DFT results

B3LYP-D4/C-PCM with no outer waters gives aqueous [Pd(NH2OH)2(H2O)2]²⁺ (square planar, singlet, ligand bound by 2 amine N, protonated at O on N ×2; ligand, in any protonation state: hydroxylamine) a shortest bond length from Pd to the ligand's amine N of 2.017 Å, a longest bond length from Pd to the ligand's amine N of 2.026 Å, a shortest Pd–O(water) distance of 2.087 angstrom and a Pd–H2O bond length (max) of 2.096 angstrom.
r2SCAN+rVV10//rev-vdW-DF2 gives the reaction of adsorbed Nb(CH3)3Cl2 with adsorbed H to form adsorbed Nb(CH3)2Cl2 and adsorbed CH4 on the Si-terminated (10-12) facet of NbSi2 (remark: this method puts whole depositions too far uphill; the surface itself rearranges) a ΔEr (each adsorbed species calculated separately) of -1.14 eV.
PBEsol on HSE06 geometries gives the Si_Zn-v_Zn complex in B4 ZnO (charge +1, spin 1/2, about C1 symmetry, nucleus: O with 3 Zn at 2.00 to 2.01 Å, with the most spin) a Fermi contact hyperfine coupling a_iso of ¹⁷O of -17.6 MHz, a ¹⁷O anisotropic hfi parameter (A∥ − a)/2 of -60.1 MHz, a ¹⁷O nuclear quadrupole coupling e²Qq/h of -3.40 MHz and a site spin magnetisation (Voronoi-cell integration) of 0.421 electrons.
scalar-relativistic r2SCAN gives a neutral Cl atom interacting with a neutral Rh atom in vacuum (lowest-energy electronic solution found) a ΔE from the lowest to the next-lowest electronic configuration found at R = 1.2 Å of 0.60 eV, a ΔE from the lowest to the next-lowest electronic configuration found at R = 1.3 Å of 0.84 eV, a ΔE from the lowest to the next-lowest electronic configuration found at R = 1.4 Å of 0.87 eV, a ΔE from the lowest to the next-lowest electronic configuration found at R = 1.5 Å of 0.75 eV, a ΔE from the lowest to the next-lowest electronic configuration found at R = 1.6 Å of 0.56 eV and a ΔE from the lowest to the next-lowest electronic configuration found at R = 1.8 Å of 0.15 eV.
transition-state theory on ωB97M-V//r2SCAN+rVV10 predicts that the reaction aniline → NHPh* + H* (by N-H scission) on a-Al2O3 surface covered with fluorine at 7.2 atoms/nm² (1.11 nm² supercell, gas pressure 10 Pa) (remark: r2SCAN+rVV10 missed its lab check on sticking probabilities; includes a rearrangement of the surface; one patch of a glass that a learned potential made; the product can fall back, so it assumes a further step that takes 1 s; the slab has a lower form; with estimated vibrations) has a log10(net TOF / s⁻¹) at 150 °C, without competing reactions of -18.4, a log10(net TOF / s⁻¹) at 250 °C, without competing reactions of -14.9, a log10(net TOF / s⁻¹) at 350 °C, without competing reactions of -12.5 and a log10(net TOF / s⁻¹) at 450 °C, without competing reactions of -11.2.
ωB97M-V//ωB97X-D3(BJ) predicts that the homogeneous gas reaction SiH(CH3)3 + OH → SiH(CH2)(CH3)2 + H2O (abstraction route) (remark: this method missed its lab check on activation energies) has an activation enthalpy at 298 K relative to the separated reactants on the doublet surface of 0.9 kJ mol⁻¹.
r2SCAN molecular dynamics gives one impact of a neutral 8 eV He atom on pristine tungsten (100) surface (incident along the normal, on a line that passes 1.41 Å from W at the top and 1.74 Å from W at the top, slab at 0 K, at the moment of the greatest force on the projectile) (remark: the total energy wasn't well conserved; one trajectory, not a mean) an E_kin,proj of 1.17 eV.
a mean-field microkinetic model on r2SCAN+rVV10//rev-vdW-DF2 (worse than guessing on published processes) predicts that thermal ALD of Ru on Ru(0001) from Ru(Me-amd)2(CO)2, then H2O (doses: 10 Pa for 2 s then 100 Pa for 10 s, with 5 s purges, Me-amd: N,N'-dimethylacetamidinate) (remark: this model missed its lab check; the model has no sink for the precursor's carbon, so any that stays limits growth; no sign that the precursor is stable) has a high-temperature end of the ALD window for a scan from 50 to 400 °C of 400 °C.
RPBE//rev-vdW-DF2 predicts that the conversion of adsorbed Mo(NH)Cl4 to adsorbed Mo(HCl)NCl3 on Mo/N-terminated β-Mo2N(001) (remark: no saddle was found on the path; the top lies below the separated reactants or products) has a maximum energy along the proposed reaction path, relative to the adsorbed reactant of 1.13 eV.
HSE06 gives a Ge_N center in β-Si3N4 (charge -2, spin 1/2, on the N site with 3 Si at a mean 1.74 Å, about Cs symmetry, nucleus: N with 3 Si at 1.67 to 1.83 Å, 1.83 Å from the atom with the most spin, mean of 2 alike) (remark: this charge is never the stable one) a ¹⁴N principal hyperfine coupling constant (smallest in magnitude) of 61.8 MHz, an intermediate-magnitude principal value of the ¹⁴N hyperfine tensor of 62.2 MHz, a largest-magnitude principal value of the ¹⁴N hyperfine tensor of 73.2 MHz and a core spin-polarisation contribution to the ¹⁴N Fermi contact term of -2.40 MHz.
ωB97M-V//r2SCAN+rVV10 gives O3 on defective single-layer MoS2 (unsupported), with 1 in 16 S sites of the top S layer vacant (coverage 0.72 per nm², reacted: split into O (on Mo) and O2 (unbound), 1 O-O bond opened) (remark: not checked against measurements; other products may be lower) a reactive adsorption energy from the gas (negative if exothermic) of -6.62 eV.
RPBE//rev-vdW-DF2 gives the reaction Ti(CH3CH(CH3)O)2* + H* → Ti(CH3CH(CH3)O)* + CH3CH(CH3)OH* on Al-terminated γ-TiAl(110) (remark: may include the slab's own magnetism; the saddle is only one stage's, and another may be higher; DFT didn't follow the whole path) an activation energy relative to the separately adsorbed reactants of 2.03 eV.
ωB97M-V/SMD//B3LYP-D4 predicts that Ge-H bond cleavage in Ge(SiH3)2F-H (SiGe cluster model) by aqueous HF (3 additional explicit water molecules, 1 M etchant, associative mechanism) (remark: this method missed its lab check) has a ΔGRC relative to isolated reactants (T = 25 °C) of 24.0 kJ mol⁻¹, a G_rel of the intermediate (adduct, 25 °C, separated reactants as reference) of 42.3 kJ mol⁻¹, a G_rel of the second TS (Ge–H bond rupture with H transfer, 25 °C, zero at the isolated reactants) of 122.7 kJ mol⁻¹ and a G(product complex) − G(separated reactants) at 25 °C of -2.3 kJ mol⁻¹.
rev-vdW-DF2 gives cyclo-CCCH2CHCHCHCH2CH adsorbed on Rh(111) a total net Bader charge summed over the adsorbate atoms of -0.42 e, an adsorption-induced work function change at a coverage of one adsorbate per 1.01 nm² of -1.03 eV and a highest harmonic vibrational frequency of the adsorbate of 3024 1/cm.
PBE0-D3(BJ)//ωB97X-D3(BJ) predicts that gaseous Ru(allyl)2(CO)2 (name: bis(allyl)dicarbonylruthenium) (remark: not checked against measurements) has a VIE of 8.25 eV, an AIE of 7.57 eV, an adiabatic electron affinity (rearranged anion) of 0.37 eV and an anion VDE (rearranged anion structure) of 1.72 eV.
r2SCAN+rVV10 predicts that wz-Al0.83Sc0.17N with a cation-site Ga concentration of 50% (cell and ions relaxed to zero stress, single Ga24Al16Sc8N48 SQS cell) has a static k value perpendicular to the c-axis at fixed strain of 9.52 and a static dielectric constant along c at fixed strain of 11.22.
r2SCAN+rVV10 + transition-state theory with a kT/h prefactor predicts that an O vacancy near the interface of monoclinic-phase HfO2(001) on an amorphous SiO2 layer (0.2 Å into the monoclinic HfO2 from interface 1, total charge 0, reaction: the O vacancy + H2 → 2 H on its cations) (remark: one path at one site in one model; not checked against measurements) has a log₁₀ of the forward reaction rate (s⁻¹) including zero-point energy at 125 °C of 3.0, a log₁₀ of the forward reaction rate (s⁻¹) including zero-point energy at 400 °C of 7.3, a log10(k_rev/s⁻¹) with zero-point energy correction at 125 °C of -6.9 and a log10(k_rev/s⁻¹) with zero-point energy correction at 400 °C of 1.4.
rev-vdW-DF2 gives an ordered monolayer of the thiol C12H26S (R-SH → RS* + ½ H2, R = dodecyl) on bare (100) surface of TiN (areal density 3.2 nm⁻², 2-molecule supercell) (remark: this kind of calculation missed its lab check; such tilts were far too large) an average tail tilt angle from the surface normal of 56.5 degrees.
PBE0-D3(BJ)//ωB97X-D3(BJ) gives the gas-phase dissociative electron attachment e⁻ + InH2(iPr) → InH(iPr)⁻ + H (remark: not checked against measurements) a thermochemical reaction threshold ΔE(0 K) of 1.57 eV.
LDA on r2SCAN+rVV10 geometries predicts that the 180° domain wall parallel to (10-10) in Al0.417In0.583N (wurtzite, P6_3mc) (zigzag inversion domain wall IDB*, one random distribution of the alloying elements, 216 sites in the model) (remark: not checked against measurements; the path didn't fully converge) has a mean ΔEDW,mig (flat wall, single step) of 502 mJ/m².
ωB97M-V//ωB97X-D3(BJ) predicts that gaseous La(SMe)3 (name: tris(methanethiolato)lanthanum) has a S 3p character of the orbital vacated on vertical ionization of 87 %, a H 1s character of the orbital vacated on vertical ionization of 6 %, a La 5d character of the orbital vacated on vertical ionization of 4 % and an RMS radius of the vertically ionized orbital of 2.1 angstrom.
ωB97M-V//ωB97X-D3(BJ) predicts that the reaction SnCl2I⁺(g) → SnCl2(g) + I⁺(g) (remark: not checked against measurements) has a reaction energy for dissociation at 0 K of 2.71 eV.
HSE06 ΔSCF on r2SCAN geometries gives a random atom in amorphous In-Zn oxide (In:Zn = 2:1) (defect-free) (remark: not checked against measurements; a learned potential made the glass) an avg. ΔBE(In 3d) (4 sites, vs. mean In BE of the defect-free film) of -0.10 eV, an In 3d core-level binding energy shift relative to the In average in the defect-free film (minimum over 4 sites) of -0.26 eV, a ΔBE(In 3d) relative to the In mean in the defect-free film (max of 4 sites) of 0.05 eV, an intersite spread in the chemical shift of the In 3d photoelectron binding energy (1σ, 4 sites) of 0.13 eV, an avg. ΔBE(O 1s) (16 sites, vs. mean O BE of the defect-free film) of 0.00 eV and an O 1s core-level binding energy shift relative to the O average in the defect-free film (minimum over 16 sites) of -0.55 eV.
transition-state theory on r2SCAN+rVV10 (no better than guessing on published processes) gives the initial uptake of MoCl5 after the inhibitor CF3COOH (100 Pa; a layer with a one-molecule gap in each cell wherever it stays) on pristine Mo(110) compared with an amorphous Si3N4 surface carrying 4.3 NH2 and 4.3 NH groups per nm² (precursor partial pressure 10 Pa) (remark: this method missed its lab check on sticking probabilities; first steps on ideal surfaces, not a film's selectivity; one patch of a glass that a learned potential made; the slab has a lower form; this approach missed its lab check on selectivity; uptake on Mo(110) is rough; uptake on Si3N4 is rough) a log10 of the ratio of the uptake rate on Mo(110) to that on Si3N4 at 250 °C of 6.7.
DD-PBE0 on HSE06 geometries gives the Zr_Si-v_Si complex in quartz (SiO2) in P3221, #154 (charge -1, spin 1/2, about C1 symmetry, nucleus: Zr with 6 O at 1.96 to 2.42 Å, part of the defect, 2.42 Å from the atom with the most spin) (remark: the isotropic part is numerically unsure by about 3 MHz; the isotropic part lacks core polarization) an isotropic component of the ⁹¹Zr hyperfine tensor of 4.22 MHz.
ωB97M-V//ωB97X-D3(BJ) predicts that gaseous RuF(CO)2 (name: dicarbonylfluororuthenium) has a Ru 4d character of the orbital vacated on vertical ionization of 68 %, a F 2p character of the orbital vacated on vertical ionization of 13 %, an O 2p character of the orbital vacated on vertical ionization of 11 %, a C 2p character of the orbital vacated on vertical ionization of 7 % and an RMS radius of the vertically ionized orbital of 1.5 angstrom.
transition-state theory on ωB97M-V//r2SCAN+rVV10 gives the reaction MoOCl4 → MoOCl3* + Cl* (with one of the surface's O pulled off it and onto the Mo) on amorphous Ta2O5 surface bearing 4.7 OH groups per nm² (1.27 nm² supercell, gas pressure 10 Pa) (remark: r2SCAN+rVV10 missed its lab check on sticking probabilities; a lower path may exist; includes a surface proton's move; one patch of a glass that a learned potential made; other bonds change too; the product can fall back, so it assumes a further step that takes 1 s; the slab has a lower form; with estimated vibrations) a log10(net TOF / s⁻¹) at 150 °C, without competing reactions of 4.2, a log10(net TOF / s⁻¹) at 250 °C, without competing reactions of 4.0, a log10(net TOF / s⁻¹) at 350 °C, without competing reactions of 2.7 and a log10(net TOF / s⁻¹) at 450 °C, without competing reactions of 0.4.
r²SCAN predicts that Sb-doped Pbcn HfO2 (18.8 cat.% Sb) with compensating O vacancies on 4.69% of O sites (cell and ions relaxed to zero stress, single Hf26Sb6O61 SQS cell) (remark: not checked against measurements) has a ΔE relative to the polar Pca2_1 phase of 11.1 meV per formula unit.
r²SCAN gives an O atom (bonded to 3 Ga; 3.44 Å from the defect) at an O vacancy holding one H (charge -1; as H on metal; the missing O was bonded to 3 Ga; nearest metals Ga at 1.8 Å, Ga at 2.2 Å, Ga at 2.4 Å, Ga at 2.8 Å and Zn at 3.2 Å) in amorphous In-Ga-Zn oxide (In:Ga:Zn = 1:4:1) (remark: such values missed their lab check; a learned potential made the glass; it may ionize in a larger cell; metals trap two of the electrons, and in HSE06 such forms are almost never as stable as charge +1) a nuclear quadrupole coupling constant C_Q of ¹⁷O of 4.72 MHz and an EFG asymmetry parameter η of 0.38.
r²SCAN predicts that interstitial H in amorphous InGaZnO4 of low density (5.24 g/cm³) (charge -1, as a hydroxyl whose O is bonded to In at 2.27 Å, In at 2.31 Å, In at 2.31 Å, with the next O 1.67 Å from H) (remark: a learned potential made the glass; this method's wavenumbers just missed their lab check) has a harmonic vibrational frequency of the O-H stretch of 3089 1/cm, an O–H distance of 0.997 angstrom and a Bader charge of the hydrogen atom of 0.61 e.
transition-state theory on r2SCAN+rVV10 gives the etch step CH3F(g) → CH3 (on 1 O) + F (on 1 W) (CH3F breaking its C-F bond) on uncovered monoclinic WO3 (001) (periodic surface cell, 1.08 nm² in area) (remark: not checked against measurements) a log10 of the reaction rate per free site (s⁻¹) from the gas at 1 Torr and 250 °C of -8.4, a log10 of the reaction rate per free site (s⁻¹) from the gas at 1 Torr and 600 °C of -4.5, a log10 of the kinetic constant in s⁻¹ for the adsorbed molecule passing over the barrier at 25 °C of -17.0, a log10 of the kinetic constant in s⁻¹ for the adsorbed molecule passing over the barrier at 250 °C of -4.7 and a log10 of the kinetic constant in s⁻¹ for the adsorbed molecule passing over the barrier at 600 °C of 1.8.
PBEsol predicts that randomly placed H atoms on N sites in ZrN in Fm-3m (2.9 per 100 lattice sites, or 6% of the N sites) has a minimum interatomic distance r_min for H-H pairs of 3.21 angstrom, a minimum H–N nearest-neighbor distance of 3.19 angstrom, a minimum H–Zr nearest-neighbor distance of 2.23 angstrom, a minimum interatomic distance r_min for N-N pairs of 3.19 angstrom, a minimum N–Zr nearest-neighbor distance of 2.21 angstrom and a minimum interatomic distance r_min for Zr-Zr pairs of 3.13 angstrom.